Ti3In (space group I4/mmm) by r²SCAN -> heat of formation -0.19 eV/atom
O6 Sb1 Sc1 Sr2 (space group C2/m) by LDA (remark: doubtful: it includes the strain energy of another functional's geometry) -> heat of formation -3.07 eV/atom
Al1 B2 In1 P4 (space group Pmm2) by GGA-PBEsol -> heat of formation -0.09 eV/atom
O6 Pb1 Sc2 Sn1 (space group R3) by GGA-PBEsol -> heat of formation -2.49 eV/atom
Na2 S3 Se1 Sn1 Zr1 (space group Pm) by HSE -> heat of formation -1.26 eV/atom
InGa2N2As (space group Imm2) by HSE -> heat of formation -0.09 eV/atom
In3 O6 Sc1 (space group R-3) by r²SCAN -> heat of formation -2.30 eV/atom
As1 I4 Sb3 Te4 (space group Cm) by HSE06+D3(BJ) -> heat of formation -0.35 eV/atom
IrAl2 (space group P-62m) by LAK -> heat of formation -0.87 eV/atom
As1 Cu2 P1 Sr2 (space group P-6m2) by PET-OMat-S (machine-learned potential) -> heat of formation -0.81 eV/atom
Cd2 Li2 Rb2 S3 Se1 (space group C2) by rMS-RPBEl -> heat of formation -1.03 eV/atom
N1 Sc2 (space group P6_3mc) by PET-OMat-S (machine-learned potential) -> heat of formation -1.30 eV/atom
Ba1 Ge1 In1 (space group C2/m) by r²SCAN -> heat of formation -0.63 eV/atom
B2 Fe1 Ti1 (space group Amm2) by RPA@PBEsol (remark: doubtful: it includes the strain energy of another functional's geometry) -> heat of formation -0.60 eV/atom
F1 O4 S1 Tl3 (space group P-43m) by r²SCAN -> heat of formation -1.49 eV/atom
Cd1 Li1 P1 (space group R-3m) by GGA-PBEsol -> heat of formation -0.42 eV/atom